| crystal | space group | method | result |
|---|---|---|---|
| YSc2Rh | Immm | r2SCAN meta-GGA | minimum scandium–rhodium bond distance d_min 2.69 Å; minimum yttrium–rhodium bond distance d_min 3.06 Å |
| NaReF8 | P4/nmm | r2SCAN shifted to the HSE06 gap | long-wavelength limit of the optical refractive index n∞ 1.72; ion-clamped dielectric constant 2.96; 589 nm refractive index 1.76; birefringence in the long-wavelength limit 0.053; refractive-index anisotropy at 589 nm 0.054; Vd 25 |